Calculated properties

extra H atom at an interstitial site near the amorphous Al$_{2}$O$_{3}$/amorphous SiO$_{2}$ interface, 3.0 Å into the amorphous Al2O3 from interface 1, bonded to 1 O at charge +1, bonded to 2 Al at charge -1, Fermi level at the VBM of amorphous Al2O3, against H2 molecules; DFT-HSE06 (remark: one site in one model; not checked against measurements); formation energy (charge -1) 4.43 eV
Ga-site vacancy close to the Al$_{2}$O$_{3}$/In$_{0.5}$Ga$_{0.5}$As(001) interface (As-terminated substrate), 2.4 Å into the In0.5Ga0.5As from interface 1, the upper As-terminated (001) face of In0.5Ga0.5As against Al2O3, at a site bonded to 4 As, Fermi level at the VBM of In0.5Ga0.5As, against α-Ga; DFT-r2SCAN (remark: one site in one model; includes a wider rearrangement of the stack; not converged with the cell's size; not checked against measurements); formation energy (charge -1) 1.74 eV; formation energy (charge -3) 2.79 eV
Al(iPr-amd)Cl adsorbed on Al-terminated NiAl(100), iPr-amd: N,N'-diisopropylacetamidinate; optB88-vdW//rev-vdW-DF2 (remark: the same calculation in rev-vdW-DF2 missed its lab check); formation energy (against Al(s), CH4(g), NH3(g), HCl(g) and H2(g)) 1.54 eV
PF on Al-terminated Ni$_{2}$Al$_{3}$(10-11); optB88-vdW//rev-vdW-DF2 (remark: the same calculation in rev-vdW-DF2 missed its lab check); formation energy (against HF(g), PH3(g) and H2(g)) -1.86 eV
H interstitial near the interfaces of a Hf$_{0.5}$Zr$_{0.5}$O$_{2}$/SiO$_{2}$/Si(001) gate stack, 2.1 Å into the amorphous SiO2 from interface 2, the first interface of SiO2 with Hf0.5Zr0.5O2, bonded to 1 O at charge +1, bonded to 1 Hf at charge -1, Fermi level at the VBM of Si, against H2 molecules; HISS (remark: one site in one model; not converged with the cell's size; not checked against measurements); formation energy (charge +1) -0.03 eV
atomic N adsorbed on Ir(111) precovered with 7.8 CO per nm², 1.03 nm² cell; optB88-vdW//rev-vdW-DF2 (remark: the same calculation in rev-vdW-DF2 missed its lab check on clean surfaces); formation energy (against NH3(g) and H2(g)) 0.91 eV; change in adsorption energy from the clean surface (positive if weaker) 0.39 eV
CH3N(CH2)CH2 adsorbed on Al/Cu-terminated θ-CuAl2(101); optB88-vdW//rev-vdW-DF2 (remark: the same calculation in rev-vdW-DF2 missed its lab check); formation energy (against CH4(g), NH3(g) and H2(g)) 2.82 eV
interstitial H near the SiO$_{2}$/GaN(1-100) interface, 0.1 Å into the amorphous SiO2 from interface 1, bonded to 1 O at charge +1, bonded to 1 Si at charge -1, Fermi level at the VBM of GaN, against H2 molecules; DFT-r2SCAN (remark: one site in one model; its depth differs with its charge; not checked against measurements); formation energy (charge +1) -2.00 eV
HCO on CO/Mo(110) at a precoverage of 10.7 CO/nm², 1.12 nm² cell; r2SCAN+rVV10//rev-vdW-DF2 (remark: the same calculation in rev-vdW-DF2 missed its lab check on clean surfaces); formation energy (against CH4(g), H2O(g) and H2(g)) 1.03 eV; change in adsorption energy from the clean surface (positive if weaker) 0.78 eV
N at the O site near the Al$_{0.25}$Ga$_{0.75}$N(0001) interface with Al$_{2}$O$_{3}$ on top, 4.5 Å into the amorphous Al2O3 from interface 2, the N face, (000-1), of Al0.25Ga0.75N against Al2O3, at a site bonded to 3 Al, Fermi level at the VBM of Al0.25Ga0.75N, against N2 molecules and O2 molecules; DFT-r2SCAN (remark: one site in one model; not checked against measurements); formation energy (charge +1) 4.48 eV; formation energy (charge 0) 5.05 eV; formation energy (charge -1) 6.41 eV
Zr(CH3C(CH2)CH3)CpCl2 adsorbed on Al-terminated D023-ZrAl3(110); RPBE//rev-vdW-DF2 (remark: the same calculation in rev-vdW-DF2 missed its lab check; a bond is so stretched that an adsorbate may be little more than its pieces; some starts fell apart, so it may be short-lived); formation energy (against Zr(s), CH4(g), HCl(g) and H2(g)) 6.89 eV
N(CH3)2 adsorbed on Si-terminated TaSi2(10-12) precovered with 11.8 Si per nm², 1.53 nm² cell; optB88-vdW//rev-vdW-DF2 (remark: the same calculation in rev-vdW-DF2 missed its lab check on clean surfaces); formation energy (against CH4(g), NH3(g) and H2(g)) 0.67 eV; change in adsorption energy from the clean surface (positive if weaker) 0.11 eV
F-doped amorphous Ga-Zn-O (one F_O, Ga:Zn = 1:1), at an O site originally bonded to Ga at 1.83 Å, Ga at 1.84 Å, Zn at 1.98 Å, Fermi level at the conduction band minimum, against ½F2 and ½O2; HSE06 (relaxed in HSE06) (remark: a learned potential made the glass; not checked against measurements; one site in one model; includes a lasting rearrangement of the glass); formation energy (charge +1) 0.51 eV
NH$_{2}$ adsorbed on Ru(0001) with an O precoverage of 13.8 nm⁻², 1.02 nm² cell; rev-vdW-DF2 (remark: this method missed its lab check on clean surfaces; the layer rearranges into a higher form than its reference, and a lower one may exist); formation energy (against NH3(g) and H2(g)) 0.39 eV; change in adsorption energy from the clean surface (positive if weaker) 1.14 eV
SiF adsorbed on the Rh (100) facet; rev-vdW-DF2 (remark: this method missed its lab check); formation energy (against HF(g), SiH4(g) and H2(g)) -3.83 eV
extra H atom at an interstitial site near the amorphous HfO$_{2}$/amorphous SiO$_{2}$ interface, 4.0 Å into the amorphous HfO2 from interface 1, bonded to 1 O at charge +2, bonded to 3 Hf at charge -1, Fermi level at the VBM of amorphous HfO2, against H2 molecules; DFT-r2SCAN (remark: one site in one model; the H stays a proton, with its electrons on the stack's own atoms; not checked against measurements); formation energy (charge 0) 2.46 eV
SiFN(CH$_{3}$)$_{2}$ on Si/Ti-terminated Ti$_{5}$Si$_{3}$(0001); r2SCAN+rVV10//rev-vdW-DF2 (remark: the same calculation in rev-vdW-DF2 missed its lab check; run without spin, with rev-vdW-DF2's change with spin added; the program warned about an electronic state); formation energy (against CH4(g), NH3(g), SiH4(g), HF(g) and H2(g)) -1.73 eV
Ni(cyclo[CCHCHCHCH])(NO) adsorbed on Ni/Si-terminated NiSi(010) (axes b < a < c); rev-vdW-DF2 (remark: this method missed its lab check; an adsorbate's ring lies on the surface, and has nearly left its metal); formation energy (against Ni(s), CH4(g), NH3(g), H2O(g) and H2(g)) 6.69 eV
O vacancy near the interface of amorphous HfO$_{2}$ on monolayer WSe$_{2}$, 5.2 Å into the amorphous HfO2 from interface 1, at a site bonded to 4 Hf, Fermi level at the VBM of monolayer WSe2, against O2 molecules; r2SCAN+rVV10 (remark: one site in one model; a nearby site is lower; a lower state of another sort isn't counted; a lower structure may be missing; not checked against measurements); formation energy (charge +2) 4.54 eV
extra O atom at an interstitial site near the amorphous HfO$_{2}$/amorphous InGa$_{3}$Zn$_{2}$O$_{8}$ interface, 3.1 Å into the amorphous HfO2 from interface 1, bonded to 1 Hf + 2 O at charge +2, bonded to 4 Hf at charge -2, Fermi level at the VBM of amorphous InGa3Zn2O8, against O2 molecules; DFT-r2SCAN (remark: one site in one model; its depth differs with its charge; not checked against measurements); formation energy (charge +2) -0.81 eV
F-doped amorphous Ga-Zn-O (one F_O, Ga:Zn = 5:1), at an O site originally bonded to Ga at 1.84 Å, Ga at 1.88 Å, Ga at 1.90 Å, Fermi level at the conduction band minimum, against ½F2 and ½O2; DFT-r2SCAN (remark: a learned potential made the glass; not checked against measurements; one site in one model; includes a lasting rearrangement of the glass); formation energy (charge -1) 0.53 eV
SiO$_{2}$/4H-SiC(1-100) interface with one nearby Si atom replaced by C, 2.1 Å into the 4H-SiC from interface 2, at a site bonded to 4 C, Fermi level at the VBM of 4H-SiC, against graphite and Si; HISS (remark: one site in one model; not checked against measurements); formation energy (charge 0) 3.75 eV
F on O's site in amorphous In-Ga-Zn oxide (In:Ga:Zn = 1:1:2), at an O site originally bonded to Ga at 1.82 Å, Zn at 1.96 Å, Zn at 1.97 Å, Fermi level at the conduction band minimum, against ½F2 and ½O2; HISS (remark: a learned potential made the glass; not checked against measurements; one site in one model; includes a lasting rearrangement of the glass); formation energy (charge -1) 1.08 eV
atomic O on Al–Co-terminated CoAl(110) in the presence of 6.6 preadsorbed O per nm², 0.91 nm² cell; RPBE//rev-vdW-DF2 (remark: the same calculation in rev-vdW-DF2 missed its lab check on clean surfaces); formation energy (against H2O(g) and H2(g)) -0.53 eV; change in adsorption energy from the clean surface (positive if weaker) -0.21 eV
extra O atom at an interstitial site near the amorphous HfO$_{2}$/amorphous Al$_{2}$O$_{3}$ interface, 0.9 Å into the amorphous Al2O3 from interface 2, bonded to 2 O at charge +2, bonded to 2 Al + 2 Hf at charge -2, Fermi level at the VBM of amorphous HfO2, against O2 molecules; DFT-HSE06 (remark: one site in one model; its depth differs with its charge; not checked against measurements); formation energy (charge +2) -0.47 eV; formation energy (charge +1) 0.68 eV
O interstitial in the interfacial region of amorphous Al$_{2}$O$_{3}$ on the (-201) surface of β-Ga$_{2}$O$_{3}$, 0.7 Å into the β-Ga2O3 from interface 1, bonded to 3 Ga at charge +1, bonded to 3 Ga at charge -2, Fermi level at the VBM of β-Ga2O3, against O2 molecules; DFT-HSE06 (remark: one site in one model; the defect moves or rebonds away from this site; not checked against measurements); formation energy (charge +1) 0.57 eV; formation energy (charge 0) 1.91 eV
monatomic hydrogen adsorbed on the Si-terminated (112) facet of tetragonal-phase WSi$_{2}$ after adsorption of 6.4 iodine atoms per square nanometer, 1.24 nm² cell; RPBE//rev-vdW-DF2 (remark: the same calculation in rev-vdW-DF2 missed its lab check on clean surfaces; the surface itself rearranges); formation energy (against H2(g)) -0.09 eV; change in adsorption energy from the clean surface (positive if weaker) 0.43 eV
interstitial O near the interface of SiO2 on Si(110), 4.8 Å into the amorphous SiO2 from interface 1, bonded to 2 Si at charge 0, bonded to 2 Si at charge -2, Fermi level at the VBM of Si, against O2 molecules; DFT-r2SCAN (remark: one site in one model; the defect moves or rebonds away from this site; not checked against measurements); formation energy (charge 0) 1.24 eV
chlorine substituting for oxygen in amorphous InGaZnO$_{4}$ generated with a cooling rate of 270 K/ps, at an O site originally bonded to Ga at 1.82 Å, In at 2.14 Å, In at 2.32 Å, Fermi level at the conduction band minimum, against ½Cl2 and ½O2; HSE06 (relaxed in HSE06) (remark: a learned potential made the glass; not checked against measurements; one site in one model; includes a lasting rearrangement of the glass); formation energy (charge +1) 1.43 eV
CH$_{3}$NC(CH$_{2}$)N on Al/Cu-terminated η2-CuAl(001) (axis setting b < c < a); optB88-vdW//rev-vdW-DF2 (remark: the same calculation in rev-vdW-DF2 missed its lab check); formation energy (against CH4(g), NH3(g) and H2(g)) 1.80 eV
Al(N(CH3)2) adsorbed on Al/Rh-terminated RhAl(110) precovered with 5.9 P per nm², 1.01 nm² cell; optB88-vdW//rev-vdW-DF2 (remark: the same calculation in rev-vdW-DF2 missed its lab check on clean surfaces; the surface itself rearranges); formation energy (against Al(s), CH4(g), NH3(g) and H2(g)) -0.73 eV; change in adsorption energy from the clean surface (positive if weaker) -0.53 eV
interstitial O near the HfO$_{2}$/Ge(001) interface, 1.1 Å into the Ge from interface 1, the upper (001) face of Ge against HfO2, bonded to 2 Ge at charge +2, bonded to 1 Ge + 1 Hf at charge -2, Fermi level at the VBM of Ge, against O2 molecules; HISS (remark: one site in one model; includes a wider rearrangement of the stack; not converged with the cell's size; not checked against measurements); formation energy (charge +2) -3.90 eV; formation energy (charge +1) -3.01 eV; formation energy (charge 0) -2.68 eV